First-principles data

compound  system  functional  remark  result
Ge on Ta's site in amorphous Ru50Ta50  mean over sites  RPBE on r²SCAN geometries  not checked against measurements; a learned potential made the glass; only 2 sites gave a value  energy of substitution with Ge and Ta chemical potentials taken from the bulk elements 0.25 eV
rupture of the Si–N linkage upon HF2⁻ attack on SiF3–NHSiH3 (a molecular model of silicon nitride) in aqueous media  no further explicit waters, etchant at 1 mol/L, associative path  DLPNO-CCSD(T)/CBS//B3LYP-D4 plus ωB97M-V/SMD solvation  this method missed its lab check; the change with temperature is unreliable; with so few waters the separated reactants lie too high, so the etchant seems too reactive; ωB97M-V's Si-N barriers are far below those from measured etch rates  log10(k_Eyring/s⁻¹) per bond at 80 °C with 1 mol/L etchant 5.9
isolated neutral Na–Ta diatomic system  lowest-lying state found, unrestricted orbitals  scalar-relativistic r²SCAN  -  N_α − N_β at R = 1.2 Å 4; N_α − N_β at R = 1.3 Å 4; N_α − N_β at R = 1.4 Å 4; N_α − N_β at R = 1.5 Å 4; N_α − N_β at R = 1.6 Å 4; N_α − N_β at R = 1.8 Å 4
rock-salt TaC(001) / bcc Mo(110) junction  stacking from bottom to top, 5:7 coincidence cell, strain ≤ 0.6%, close-packed rows rotated by 9° from one crystal to the next  r2SCAN meta-GGA  this method missed its lab check; an idealized interface  work of adhesion per unit area for molybdenum atop TaC 3.21 J m-2